Formula & Symmetry & System & Functional & Remark & Result \\
\hline
the 180° domain wall on (100) in polar orthorhombic (Pca21) HfO2 & - & with the tetragonal pattern kept and the polar layers shifted by half a cell, at -1% biaxial strain across the polar axis & LDA on r2SCAN+rVV10 geometries & not checked against measurements & DW energy 563.5 mJ/m²; E$_{m}$ of the whole wall for one step, with O retained in its cation tetrahedron 19.4 mJ/m² \\
adsorbed CH3CO2H on the bare (100) facet of MgO & - & 0.71 intact molecules per nm² & RPBE-D3//r2SCAN+rVV10 & at best metastable, as a reacted form is lower in r2SCAN+rVV10 & electronic adsorption energy ΔE$_{ads}$, exothermic negative -0.52 eV \\
GaN (gallium(III) nitride) & - & Rh at an interstitial site, most stable geometry for each charge state & HSE06 & not checked against measurements & lowest principal value of the elastic dipole tensor for q = -1, E$_{F}$ = E$_{VBM}$ (positive = expansive) 22.5 eV; intermediate principal value of the elastic dipole tensor (positive = expansive) for charge state -1, Fermi level at the VBM 24.9 eV; largest principal value of the elastic dipole tensor in charge state -1 with the Fermi level at the VBM (positive for lattice expansion) 33.0 eV \\
organosilicate glass (SiCOH) with one methyl group to each Si (modelled as Si22C22O33H66) & - & one Ar atom, at one cell's bottleneck, centred 1.81 Å from the nearest atom of the undisturbed glass, closest contact Ar to H 2.67 Å & PBE0-D3(BJ) on r2SCAN+rVV10 geometries & not checked against measurements; the glass is a bond-switching model; the top is approximate, as no saddle converged & bottleneck energy of the easiest permeation path through the glass, relative to the permeant in vacuum 0.27 eV; activation energy for diffusion, from the most stable site to the top of the easiest path through the glass 0.47 eV \\
Ru (0001), bare & - & reaction Ru(tmm)(CO)3 → C7H5O3Ru* + H* (by C-H scission; Ru(tmm)(CO)3 = tricarbonyl(trimethylenemethane)ruthenium) at a full inhibitor layer of isopropanol (bound by iPrOH → C3H7O* + ½ H2; 3.8 per nm²), slab cell with a surface area of 1.57 nm² & optB88-vdW//r2SCAN+rVV10 & not checked against measurements & ΔE‡ relative to the separated reactants 0.70 eV; activation barrier from the adsorbed state 1.29 eV; ΔE$_{TS}$ = E$_{TS}$(with inhibitor) − E$_{TS}$(without inhibitor), best site on each surface 3.42 eV; ΔE$_{rxn}$ (separated reactants → adsorbed products) -0.03 eV \\
Si & Fd-3m & Te on Si's site at the extrinsic stacking fault on (111), charge 0 & r2SCAN (VASP) & not checked against measurements & ΔE$_{seg}$ (site adjacent to the fault plane, nearest position, negative = segregation favored) -0.046 eV; E$_{seg}$ at the most stable site near the fault, negative for binding -0.092 eV; Δγ per 1% of sites (dilute random solution estimate) 0.9 mJ/m² \\
monoclinic ZrO$_{2}$($\bar{1}$11) hydroxylated to 4.5 bridged OH groups/nm² & - & C atom (in C9H17N2Zr; bonded to 3 H and N; one of 4 alike) of the adsorbed product of the step O-H* + ZrCp(NMe2)3 → O-Zr(C5H5)(NMe2)2* + HNMe2, adsorbed at an areal density of 0.75/nm² & HSE06 ΔSCF on r2SCAN+rVV10 geometries & its lab check passed, but had no case like this; the product may have lower forms & C 1s core-level binding energy (CLBE, from the surface's pre-adsorption vacuum level, aligned to one measured peak) 290.05 eV \\
H-terminated Ge(100)-(2×1) (one H per dimer atom) & - & etch step (*Ge)2(*GeH)GeH + H2O(g) → (*Ge)2GeH(OH) + *GeH2 (H2O breaking the Ge-Ge dimer bond), 1.28 nm² slab model & transition-state theory on HSE06-D3(BJ)//r2SCAN+rVV10 with a ωB97M-V cluster correction & r2SCAN+rVV10 missed its lab check on barriers & common logarithm of the rate in s⁻¹ per empty site for crossing the barrier from the gas at 1 Torr and 25 °C -18.7; common logarithm of the rate in s⁻¹ per empty site for crossing the barrier from the gas at 1 Torr and 250 °C -9.3; common logarithm of the rate in s⁻¹ per empty site for crossing the barrier from the gas at 1 Torr and 600 °C -4.1; log10(k/s⁻¹) for barrier crossing from the adsorbed state at 25 °C -12.0 \\
gas-phase dissociation BH2(PH3)⁻ (rearranged) → BH(PH3)⁻ + H & - & - & ωB97M-V//ωB97X-D3(BJ) & not checked against measurements & reaction energy for dissociation at 0 K 6.78 eV \\
low-density amorphous InGaZnO$_{4}$ (4.75 g/cm³) & - & metal with a share of the trapped electrons at interstitial H (charge -1; with two electrons trapped on metals) & LAK ΔSCF on r2SCAN geometries & not checked against measurements; a learned potential made the glass; some sites may ionize in a larger cell; some sites include a lasting rearrangement of the glass; most sites are probably less stable than at charge +1 & In 3d binding energy shift scatter (1σ, 32 sites where the selected atom is In) 0.32 eV \\
gas-phase reaction ZnCl(OMe) → ZnCl + OMe & - & - & PBE0-D3(BJ) & - & R(Zn-O_LG) in the reactant, LG = leaving group 1.752 Å; total Mayer-Wiberg bond order to the leaving ligand 0.47; relaxed stretching force constant of the bond being broken 369 N/m; net charge on the dissociating ligand in the undissociated reactant from Bader analysis -0.61 e; non-ZPE-corrected dissociation energy to fragments in their unrelaxed geometries 337 kJ mol⁻¹ \\
Cu (111), bare & - & tetrakis(dimethylamido)zirconium adsorbed on a full inhibitor layer of acetylacetone (enol) (bound by Hacac → C5H7O2* + ½ H2; 2.7 per nm²), less one molecule per cell,, slab cell with a surface area of 1.48 nm² & transition-state theory on optB88-vdW//r2SCAN+rVV10 & not checked against measurements; the inhibitors move aside, over an unknown barrier; with estimated vibrations & log10[k$_{des}$,mol (s⁻¹)] at 150 °C 11.8 \\
HO$_{2}$⁻ oxidation of the silicon–hydrogen bond of Si(OH)$_{2}$F-H in aqueous medium & - & reactants plus 3 explicit H2O, etchant conc. 1 M, multistep oxidative route & ωB97M-V/C-PCM//B3LYP-D4 & this method missed its lab check; probably too high, as this functional overestimates saddles with a long O-O bond & overall free-energy barrier ΔG‡ (25 °C, largest climb from the reactants or any earlier minimum) 67.9 kJ mol⁻¹; lg(k/s⁻¹) per bond from Eyring theory at 25 °C and c(etchant) = 1 mol/L 0.9 \\
amorphous multicomponent oxide with In, Ga and Zn cations in a mole ratio of 2:2:1 & - & O atom (bonded to 2 In and 2 Ga at 1.95 to 2.42 Å), undefected host, quenched structure no. 5 & r²SCAN & such values missed their lab check; a learned potential made the glass & ¹⁷O quadrupolar coupling constant C_Q -2.05 MHz; η$_{Q}$ 0.46 \\
Y-Co-Ga compound Y$_{4}$Co$_{3}$Ga$_{16}$ & P4/mmm, No. 123 & r²SCAN geometry & HSE06 + Boltzmann transport with a constant mean free path & not checked against measurements & orbital magnetoresistance with the field perpendicular to the current (three-axis average, field × mean free path = 100 T nm) 2.3 %; orbital magnetoresistance with the field perpendicular to the current (three-axis average, field × mean free path = 1000 T nm) 74 %; longitudinal orbital MR (three-axis average, field × mean free path = 100 T nm) 1.8 %; longitudinal orbital MR (three-axis average, field × mean free path = 1000 T nm) 34 % \\
gas-phase reaction SnMe3(O2CH) → SnMe3 + O2CH & - & - & a collision-limit estimate on r2SCAN-D4//PBE0-D3(BJ) & not checked against measurements & upper bound on log10(k∞/s⁻¹) at 200 °C -22.1; upper bound on log10(k∞/s⁻¹) at 300 °C -14.9; upper bound on log10(k∞/s⁻¹) at 400 °C -9.9 \\
gas-phase reaction ZnMeCl → ZnCl + Me & - & - & PBE0-D3(BJ) & the same calculation in ωB97M-V missed its lab check & bond dissociation enthalpy, ΔH_298 304.1 kJ mol⁻¹; ΔS of reaction at T = 298 K and p = 1 bar 150 J/(mol K) \\
SiH3N(C(CH3)(NCH3))(CH3) adsorbed on Si-terminated IrSi(011) (axes b < a < c) & - & - & rev-vdW-DF2 & this method missed its lab check on binding energies; some starts fell apart, so it may be short-lived & adsorption Gibbs free energy ΔG$_{ads}$(T, p) at T = 200 °C and p = 10 Pa, harmonic approximation -0.27 eV; adsorption Gibbs free energy ΔG$_{ads}$(T, p) at T = 300 °C and p = 10 Pa, harmonic approximation 0.02 eV; adsorption Gibbs free energy ΔG$_{ads}$(T, p) at T = 400 °C and p = 10 Pa, harmonic approximation 0.31 eV \\
SiO$_{2}$ (amorphous, 4.1 surface OH per nm²) & - & O atom (in C7H9O2Si; bonded to C and Si) of the adsorbed product of the step O-SiPh(OMe)2* + H2O → O-SiPh(OH)(OMe)* + MeOH (earlier: SiPh(OMe)3 binds at O-H and loses OMe as MeOH), adsorbed at an areal density of 0.69/nm² & r2SCAN+rVV10 & one small patch, and a learned potential made the glass; the surface is metastable, as it has a lower form; the product may have lower forms & bonded O–C distance 1.43 Å; bonded O–Si distance 1.62 Å; perpendicular height above the outermost heavy atom of the adsorbate-free substrate 2.0 Å \\
bare WC(0001), ending in W & - & reaction Hf(NMe2)4 → Hf(NMe2)3* + NMe2* (Hf(NMe2)4 = tetrakis(dimethylamido)hafnium), slab cell with a surface area of 0.88 nm² & r2SCAN+rVV10 & crowded by its periodic images & Bader atomic charge of the Hf atom taking part in the reaction, at the transition state 2.13 e; Bader atomic charge of the N atom taking part in the reaction, at the transition state -1.23 e \\
dissociative (e,2e) reaction of gas-phase WBr$_{2}$ leading to neutral WBr and the Br⁺ ion & - & - & r2SCAN-D4//ωB97X-D3(BJ) & not checked against measurements & 0 K thermochemical threshold energy 15.76 eV \\
La_Si in an amorphous-SiO$_{2}$ stack between Mo(110) electrodes carrying 1.8×10¹⁴ additional O per cm² & - & interface 1, a-SiO$_{2}$ side, 8.7 Å from the electrode's surface plane, site bonded to 4 O, 8.9×10¹³ /cm² & HSE06 & one site in one model & q at E$_{F}$ of the electrode -1 e; number of electrons transferred from the defect to the electrode (Bader) -0.46; La–O bond length, the shortest bond of the La atom 2.16 Å; Bader charge on La 2.23 e \\
organosilicate glass (SiCOH) in porous form (methyl:Si = 2:3, cell formula Si$_{27}$C$_{18}$O$_{45}$H$_{54}$) & - & reaction Si-O + HBr → Si-Br + H-O of one molecule with one Si-O bond, minimum encountered when sampling such bonds & r2SCAN+rVV10 & barely checked against measurements; the glass is a bond-switching model; probably about 0.2 eV too low, to judge by coupled cluster on molecules & transition state energy E$_{TS}$ (referenced to the free gas and pristine glass) 0.74 eV \\
gaseous HfH2F2 & - & name: difluorodihydridohafnium & ωB97X-D3(BJ) & - & zero point energy (ZPE) 0.436 eV; lowest harmonic vibrational frequency 158 1/cm; highest ν$_{harm}$ 1784 1/cm \\
ordered Hf$_{0.5}$Zr$_{0.5}$O$_{2}$ & Pc, No. 7 & La atom occupying a Zr lattice site, polar orthorhombic phase, Hf and Zr in alternate (001) planes, charge -1, atom: O with 1 Hf at 2.01 Å, 1 Zr at 2.05 Å and 1 La at 2.22 Å, 2.2 Å from the defect & PBEsol ΔSCF on r2SCAN geometries & such values missed their lab check & O 1s BE shift referenced to the same crystallographic site in the pristine host -0.38 eV; O 1s core-level shift with respect to the site-averaged pristine bulk value -0.61 eV \\
reaction of the F⁻ anion with Ge(SiH$_{3}$)(OH)$_{2}$–SiH$_{3}$ (model compound for SiGe) that cleaves the Ge–Si linkage in water & - & 6 additional explicit water molecules, 1 M etchant, direct pathway without adduct formation & PBE0-D3(BJ)/SMD//B3LYP-D4 & this method missed its lab check; the change with temperature is unreliable; ωB97M-V's barriers for Ge and SiGe are far above those from measured etch rates & lg(k/s⁻¹) per bond from Eyring theory at 80 °C and c(etchant) = 1 mol/L -6.7 \\
amorphous multicomponent oxide with In, Ga and Zn cations in a mole ratio of 5:1:3 & - & O vacancy (charge +1; the missing O was bonded to 3 In and 1 Zn; nearest metals In at 1.9 Å, In at 2.1 Å, In at 2.7 Å, Zn at 2.7 Å and In at 3.6 Å) & HSE06 on r2SCAN geometries & not checked against measurements; a learned potential made the glass; it may ionize in a larger cell; this form is never the stable one in HSE06 & In, Ga and H hyperfine-induced ESR width (SD of the full spectrum about its centre) 265.6 mT; square root of the second central moment of the full EPR spectrum due to In, Ga and H hyperfine interactions without the nucleus contributing most 52.9 mT; participation ratio (PR) of the spin density as a fraction of a roughly 170-atom cell 0.047 \\
RuAl (ruthenium monoaluminide) & Pm$\bar{3}$m, No. 221 & isolated 1.05 nm thick (110) slab, 5-atomic-layer slab, ordered F adsorption on the top side at a coverage of 7.9 × 10¹⁴ atoms/cm², conduction along [001] at 300 K & RPBE on rescaled r2SCAN geometries & not checked against measurements; functionals differ widely on its moments & Sharvin conductance per unit width 14.3 G₀/nm; ballistic conductance per unit cross-sectional area 1.04 ×10¹⁵ S/m²; ballistic G/A as a fraction of the bulk value 0.835; ratio of electrical conductivity to that of the bulk for a common constant relaxation time 0.584; fraction of the adsorbate-free film's ballistic conductance along the same lattice direction 0.926 \\
the gas-phase dissociative ionization e⁻ + ZrH3 → ZrH2 + H⁺ + 2 e⁻ & - & - & B2GP-PLYP-D3(BJ)//ωB97X-D3(BJ) & not checked against measurements & 0 K thermochemical threshold energy 16.62 eV \\
an O vacancy with added Cl near the interface of amorphous HfO2 on amorphous In2O3 & - & 0.6 Å into the amorphous In2O3 from interface 1 & HISS & one site in one model; a lower structure may be missing; not checked against measurements & energy released on binding a free Cl atom, with the Fermi level at the valence-band maximum of amorphous In$_{2}$O$_{3}$ 0.00 eV; Cl binding energy with E$_{F}$ at midgap of a-In$_{2}$O$_{3}$ (free-atom reference, positive = bound) 1.48 eV \\
dissociative electron capture by gaseous BH$_{3}$(PH$_{3}$) to give BH$_{2}$(PH$_{3}$) + H⁻ & - & - & PBE0-D3(BJ)//ωB97X-D3(BJ) & not checked against measurements & 0 K thermochemical threshold energy 3.17 eV \\
short-circuited Pd(111)/ZrO$_{2}$(001)/Pd(111) capacitor with a polar Pca2_1 film & - & t$_{FE}$ = 8 cation layers, Pd (fcc) strained to the FE, abrupt interfaces, single domain, P referenced to Fm-3m fluorite & LDA on r2SCAN+rVV10 geometries & the same calculation in HSE06 missed its lab check; the electrode is strained by up to 5.9% & conduction-band offset from the electrode Fermi level (P away from the interface) 1.97 eV; electron Schottky barrier height with polarization pointing toward the interface 2.27 eV; hole SBH at the interface on the tail side of the polarization vector 1.82 eV; p-type Schottky barrier with polarisation pointing towards the interface 1.52 eV \\